First-principles data

| formula | symmetry | case | method | computed energy band gap [eV] |
|---|---|---|---|---|
| monoclinic ordered InP₀.₂As₀.₄Sb₀.₄ | C2/m, #12 | +6.75% shear strain between [001] and [010] | DFT (LDA) | 0.00 |